DFT results

compound; symmetry; case; functional; remark; result
PdNi3Sn4; Pm, No. 6; biaxially strained by +3% in the (100) plane, cell otherwise fixed; GGA-PBEsol; -; "average nearest-neighbor distance 2.586 angstrom; d_min(Sn–first shell) 2.531 angstrom; longest Sn bond length in the first coordination shell 2.829 angstrom"
Ti2Pt2SSe7; P3m1, No. 156; shear strain of +5.4% between the [1-100] and [11-20] directions; PBE+D3(BJ); -; "average nearest-neighbor distance 2.498 angstrom; d_min(S–first shell) 2.433 angstrom; longest S bond length in the first coordination shell 2.470 angstrom"
Li2Mn2CoO8; C2/m, No. 12; biaxially strained by +2% in the (001) plane, cell otherwise fixed; GGA-PBEsol; doubtful; "average nearest-neighbor distance 1.866 angstrom; d_min(O–first shell) 1.824 angstrom; longest O bond length in the first coordination shell 2.010 angstrom"
Mg4ScNbO8; I-4, No. 82; using the Mg4AlNbO8 cell parameters; GGA-PBE; -; "average nearest-neighbor distance 1.896 angstrom; average distance from the Sc site to its 4 nearest neighbors 1.963 angstrom"